Simulation summary

Task: estimate the PBE0-D3(BJ)//ωB97X-D3(BJ) result for gaseous Mo(EtCp)2H2 (name: bis(ethylcyclopentadienyl)dihydridomolybdenum) (remark: not checked against measurements).
Answer: vertical IP 6.07 eV and adiabatic ionization energy 5.87 eV

Task: estimate the ωB97M-V//ωB97X-D3(BJ) result for gaseous SnOF (name: fluorooxotin) (remark: not checked against measurements).
Answer: vertical IP 10.59 eV, vertical electron affinity (VEA) 2.61 eV, EA_ad 2.97 eV and VDE of the anion 3.26 eV

Task: estimate the B2GP-PLYP-D3(BJ)//ωB97X-D3(BJ) result for gaseous GeCl3(StBu) (name: (tert-butanethiolato)trichlorogermane) (remark: not checked against measurements).
Answer: vertical IP 9.47 eV, adiabatic ionization energy 9.07 eV, vertical electron affinity (VEA) 0.28 eV, EA_ad 1.49 eV and VDE of the anion 3.10 eV

Q: What does r2SCAN-D4//ωB97X-D3(BJ) give for gaseous As(OH)3 (name: trihydroxyarsine) (remark: not checked against measurements)?
A: The vertical IP is 10.36 eV, the adiabatic ionization energy is 9.56 eV, the AEA (anion consists of loosely bound fragments) is 0.48 eV and the vertical detachment energy of the anion (weakly bound fragments) is 1.55 eV.

Q: What does B2GP-PLYP-D3(BJ)//ωB97X-D3(BJ) give for gaseous GeMe2(tBu) (name: (tert-butyl)dimethylgermanium) (remark: not checked against measurements)?
A: The vertical IP is 7.02 eV, the adiabatic ionization energy is 6.10 eV, the vertical electron affinity (VEA) is 0.59 eV, the EA_ad is 1.27 eV and the VDE of the anion is 1.77 eV.

Task: estimate the B2GP-PLYP-D3(BJ)//ωB97X-D3(BJ) result for gaseous Ga(NCO)3 (name: tris(isocyanato)gallium) (remark: not checked against measurements).
Answer: vertical IP 11.33 eV, adiabatic ionization energy 10.92 eV, vertical electron affinity (VEA) 0.30 eV, EA_ad 2.13 eV and VDE of the anion 3.52 eV

Task: estimate the r2SCAN-D4//ωB97X-D3(BJ) result for gaseous PtCl2 (name: platinum dichloride) (remark: not checked against measurements).
Answer: vertical IP 10.46 eV, adiabatic ionization energy 10.44 eV, vertical electron affinity (VEA) 3.13 eV, EA_ad 3.23 eV and VDE of the anion 3.38 eV

Task: estimate the B2GP-PLYP-D3(BJ)//ωB97X-D3(BJ) result for gaseous PO (name: phosphorus monoxide) (remark: not checked against measurements).
Answer: vertical IP 8.41 eV, adiabatic ionization energy 8.38 eV, vertical electron affinity (VEA) 0.93 eV, EA_ad 1.06 eV and VDE of the anion 1.12 eV

Task: estimate the CCSD(T)//ωB97X-D3(BJ) result for gaseous NHtBu (name: tert-butylaminyl radical) (remark: not checked against measurements).
Answer: vertical IP 9.89 eV, IP_ad (cation rearranges during geometry optimization) 5.04 eV, vertical electron affinity (VEA) 0.66 eV and VDE of the anion 0.89 eV

Q: What does B2GP-PLYP-D3(BJ)//ωB97X-D3(BJ) give for gaseous RhCp(C2H4)(CO) (name: carbonyl(cyclopentadienyl)(ethylene)rhodium) (remark: not checked against measurements)?
A: The vertical IP is 7.54 eV, the adiabatic ionization energy is 7.28 eV, the EA_ad is 0.13 eV and the VDE of the anion is 0.86 eV.

Task: estimate the CCSD(T)//ωB97X-D3(BJ) result for gaseous Hf(SH)3 (name: tris(sulfanyl)hafnium) (remark: not checked against measurements).
Answer: vertical IP 7.31 eV, adiabatic ionization energy 6.98 eV, vertical electron affinity (VEA) 1.28 eV, adiabatic electron affinity including structural rearrangement of the anion 3.63 eV and VDE of the rearranged anion 4.60 eV

Task: estimate the PBE0-D3(BJ)//ωB97X-D3(BJ) result for gaseous HOF (name: hypofluorous acid) (remark: not checked against measurements).
Answer: vertical IP 12.79 eV, adiabatic ionization energy 12.41 eV, AEA (anion consists of loosely bound fragments) 2.81 eV and vertical detachment energy of the anion (weakly bound fragments) 4.61 eV